harmonic transition-state theory on r2SCAN+rVV10//rev-vdW-DF2 run on the reaction CH2CH2I* → C2H4* + I* on Ru(0001) (remark: the same calculation in rev-vdW-DF2 missed its lab check on barriers; no saddle, as the path falls straight to the products; a reactant or product has no intact minimum) finished: log10 k_b (s⁻¹ per site, unit coverages) at 300 °C = -6.7
harmonic transition-state theory on r2SCAN+rVV10//rev-vdW-DF2 run on reaction Al(iPr-amd)I* → AlI* + iPr-amd* on Al/Co-terminated CoAl(110), iPr-amd: N,N'-diisopropylacetamidinate (remark: the same calculation in rev-vdW-DF2 missed its lab check on barriers; the program warned about an electronic state; the barrier may be far too high, as the path may not begin at the reactant's lowest pose; the slab's lower magnetic state isn't used) finished: log10 k_b (s⁻¹ per site, unit coverages) at 300 °C = 7.8
harmonic transition-state theory on rev-vdW-DF2 run on the reaction Ti(N(CH3)2)2Cl2* + AlH(CH3)2* → Ti(N(CH3)2)2Cl* + AlH(CH3)2Cl* on Al-terminated γ-TiAl(110) (remark: this method missed its lab check on barriers; a bond is so stretched that an adsorbate may be little more than its pieces; the saddle is only one stage's, and another may be higher; DFT didn't follow the whole path) finished: log10 k_b (s⁻¹ per site, unit coverages) at 300 °C = 5.9
harmonic transition-state theory on RPBE//rev-vdW-DF2 run on the reaction CH3CCH* → CH3CC* + H* on Al-terminated θ-CuAl2(001) (remark: the surface itself rearranges) finished: log10 k_b (s⁻¹ per site, unit coverages) at 300 °C = 7.8
harmonic transition-state theory on r2SCAN+rVV10//rev-vdW-DF2 run on surface decomposition of CoH(PF3)4* to Co(PF3)4* + H* on the Si termination of CoSi2(111) (remark: the same calculation in rev-vdW-DF2 missed its lab check on barriers; the surface itself rearranges) finished: log10 k_b (s⁻¹ per site, unit coverages) at 300 °C = 9.5
harmonic transition-state theory on optB88-vdW//rev-vdW-DF2 run on surface reaction WBr* + H* = W* + HBr* on the (110) facet of W (remark: the same calculation in rev-vdW-DF2 missed its lab check on barriers) finished: log10 k_b (s⁻¹ per site, unit coverages) at 300 °C = 10.4
harmonic transition-state theory on RPBE//rev-vdW-DF2 run on surface step RhCl(PF3)2* + Al(CH3)2* → Al(CH3)2Cl* + Rh(PF3)2* on the Al/Rh-terminated (110) face of RhAl (remark: only an estimate, as no saddle converged) finished: log10 k_b (s⁻¹ per site, unit coverages) at 300 °C = 5.4
harmonic transition-state theory on rev-vdW-DF2 run on H abstraction from adsorbed BH2OC(CH3)(CHC(CH3)(O)), giving BHOC(CH3)(CHC(CH3)(O))* + H*, on Rh(211) (remark: this method missed its lab check on barriers; a bond is so stretched that an adsorbate may be little more than its pieces) finished: log10 k_b (s⁻¹ per site, unit coverages) at 300 °C = 7.4
harmonic transition-state theory on r2SCAN+rVV10//rev-vdW-DF2 run on SiH2I2_ad → SiH2I_ad + I_ad on δ-Ni2Si (100) (Ni-terminated, axes b < a < c) (remark: the same calculation in rev-vdW-DF2 missed its lab check on barriers; a pose with a barely broken bond is lower; it probably has a faster way to split) finished: log10 k_b (s⁻¹ per site, unit coverages) at 300 °C = -1.4
harmonic transition-state theory on RPBE//rev-vdW-DF2 run on reaction (Cp)* → cyclo[CCHCHCHCH]* + H* on Si-terminated tetragonal MoSi2(112) finished: log10 k_b (s⁻¹ per site, unit coverages) at 300 °C = 1.8
harmonic transition-state theory on RPBE//rev-vdW-DF2 run on reaction Mo(CH2CHCH2)Cp(CO)* → MoCp(CO)* + CH2CHCH2* on Mo(110) (remark: close to its periodic image, so may depend on the cell's size) finished: log10 k_b (s⁻¹ per site, unit coverages) at 300 °C = 9.9
harmonic transition-state theory on optB88-vdW//rev-vdW-DF2 run on the reaction CCCHCC* → CHCC* + C2* on Sc/Si-terminated ScSi(010) (axes c < a < b) (remark: the same calculation in rev-vdW-DF2 missed its lab check on barriers; the program warned about an electronic state) finished: log10 k_b (s⁻¹ per site, unit coverages) at 300 °C = 0.3
harmonic transition-state theory on RPBE//rev-vdW-DF2 run on surface decomposition of CH3CH* to CH2CH* + H* on the Si termination of tetragonal-phase WSi2(112) finished: log10 k_b (s⁻¹ per site, unit coverages) at 300 °C = 3.3
harmonic transition-state theory on optB88-vdW//rev-vdW-DF2 run on dissociation of adsorbed SiI3 into adsorbed SiI2 and an adsorbed I atom on Si-terminated MnP-type RhSi(011) (axes b < a < c) (remark: the same calculation in rev-vdW-DF2 missed its lab check on barriers; no saddle, as the path falls straight to the products; a reactant or product has no intact minimum) finished: log10 k_b (s⁻¹ per site, unit coverages) at 300 °C = 8.1
harmonic transition-state theory on rev-vdW-DF2 run on reaction OH* → H* + O* on Co/Si-terminated CoSi(100) precovered with 15.4 Si per nm², 1.17 nm² surface supercell (remark: this method missed its lab check on clean surfaces' barriers; the surface itself rearranges; the layer rearranges into a higher form than its reference, and a lower one may exist; the barrier may be too high, as the path starts above the reactants' lowest state) finished: log10 k_b (s⁻¹ per site, unit coverages) at 300 °C = -2.0
harmonic transition-state theory on rev-vdW-DF2 run on AlHCl2(a) → AlCl2(a) + H(a) on the Ir(111) facet (remark: this method missed its lab check on barriers) finished: log10 k_b (s⁻¹ per site, unit coverages) at 300 °C = 12.6, common logarithm of the reaction probability per molecule striking the surface from the gas at 300 °C = 0.0
harmonic transition-state theory on r2SCAN+rVV10//rev-vdW-DF2 run on splitting of surface-bound SiHF into adsorbed SiH and one fluorine adatom on the silicon-terminated (111) face of C54-structure TiSi2 precovered with 17.6 extra silicon atoms per square nanometer, 1.36 nm² surface supercell (remark: the same calculation in rev-vdW-DF2 missed its lab check on clean surfaces' barriers; the surface itself rearranges; the layer rearranges into a lower form than its reference; an adsorbed state may be short-lived; the layer has a lower arrangement that the search missed; the search may have missed a lower arrangement of the layer) finished: log10 k_b (s⁻¹ per site, unit coverages) at 300 °C = 3.0
harmonic transition-state theory on r2SCAN+rVV10//rev-vdW-DF2 run on splitting of Nb(CH2)(CH3)2Cl2* into Nb(CH3)2Cl2* and CH2* on the NbSi2(10-12) surface with silicon as the outermost layer (remark: the same calculation in rev-vdW-DF2 missed its lab check on barriers; the surface itself rearranges; the barrier may be far too high, as the path may not begin at the reactant's lowest pose) finished: log10 k_b (s⁻¹ per site, unit coverages) at 300 °C = -5.0
harmonic transition-state theory on optB88-vdW//rev-vdW-DF2 run on the reaction AlHI2* → AlI2* + H* on Al/Ir-terminated IrAl(110) (remark: the same calculation in rev-vdW-DF2 missed its lab check on barriers) finished: log10 k_b (s⁻¹ per site, unit coverages) at 300 °C = 10.8, common logarithm of the reaction probability per molecule striking the surface from the gas at 300 °C = 0.0
harmonic transition-state theory on r2SCAN+rVV10//rev-vdW-DF2 run on the reaction TaCl5* + AlCl3* → AlCl4* + TaCl4* on Al-terminated Al3Ta(110) (remark: the same calculation in rev-vdW-DF2 missed its lab check on barriers; the program warned about an electronic state; close to its periodic image, so may depend on the cell's size; the barrier may be too low, as DFT didn't follow the whole path) finished: log10 k_b (s⁻¹ per site, unit coverages) at 300 °C = -0.9
harmonic transition-state theory on RPBE//rev-vdW-DF2 run on fragmentation of surface-bound [Al(CH3CH(CH2)CH3)2(acac)] into Al(CH3CH(CH2)CH3)2 and acac adsorbates on the aluminum/scandium-terminated (111) facet of Al3Sc, acac: acetylacetonate (remark: DFT didn't follow the whole path) finished: log10 k_b (s⁻¹ per site, unit coverages) at 300 °C = 2.2, common logarithm of the reaction probability per molecule striking the surface from the gas at 300 °C = -18.6
harmonic transition-state theory on optB88-vdW//rev-vdW-DF2 run on Langmuir–Hinshelwood reaction Si2H6* + F* → SiH3SiH2* + HF* on the Si termination of IrSi(011) (axis convention b < a < c) (remark: the same calculation in rev-vdW-DF2 missed its lab check on barriers; an adsorbate has partly split; the path may rise further; only an estimate, as no saddle converged) finished: log10 k_b (s⁻¹ per site, unit coverages) at 300 °C = 9.3
harmonic transition-state theory on RPBE//rev-vdW-DF2 run on reaction Ni(acac)2* → Ni(CH3C(O)CHC(CH2)O)(acac)* + H* on Si-terminated NiSi2(111), acac: acetylacetonate (remark: a lower path, on which other bonds change too, may exist; the barrier may be too low, as DFT didn't follow the whole path) finished: log10 k_b (s⁻¹ per site, unit coverages) at 300 °C = -8.8, common logarithm of the reaction probability per molecule striking the surface from the gas at 300 °C = -23.9
harmonic transition-state theory on RPBE//rev-vdW-DF2 run on C2H6(a) → C2H5(a) + H(a) on the (110) face of CsCl-prototype RuSi terminated by both Ru and Si finished: log10 k_b (s⁻¹ per site, unit coverages) at 300 °C = 7.9, common logarithm of the reaction probability per molecule striking the surface from the gas at 300 °C = -14.7